Calculated properties

DFT-PBEsol gives the dilute limit of Cu doping in orthorhombic ScTi<sub>5</sub>N<sub>4</sub> (Fddd) an enthalpy of dissolution per Cu atom of 3.07 eV, an enthalpy of dissolution per Cu atom at saturation of 3.21 eV, a volume change per Cu solute atom of -0.1 Å^3 and an enthalpy of solution at saturation relative to that from the pure element of 0.14 eV.